formula & symmetry & theory & remark & ΔH_mix relative to HfNb2C2 (Immm) and HfTa2C2 (Immm) [meV/atom] \\
\hline
HfTaNbC2 & C2 & LDA & doubtful: it includes the strain energy of another functional's geometry & -0.789 \\